DFT results

With LDA, we obtain for the (010) orthorhombic Hf2Co2Zn surface [Immm] (t_film = 10.3 Å) (remark: doubtful: it includes the strain energy of another functional's geometry) a γ_surf of 2.42 J/m^2.
Calculations on the (100) tetragonal Cs2CuAuCl2Br4 surface [I4/mmm] (t_film = 11.2 Å) with PET-MAD-S 1.6+D3(BJ) (machine-learned potential) yield a γ_surf of 0.26 J/m^2.
With vdW-DF-cx, we obtain for the (0001) rhombohedral ScIr2Ga4 surface [R-3m] (t_film = 6.9 Å) (remark: doubtful: it includes the strain energy of another functional's geometry) a γ_surf of 1.62 J/m^2.
Calculations on the (100) tetragonal BaAl2S4 surface [P4/nbm] (t_film = 15.3 Å) with r²SCAN+SOC (remark: doubtful: it includes the strain energy of another functional's geometry) yield a γ_surf of 0.28 J/m^2.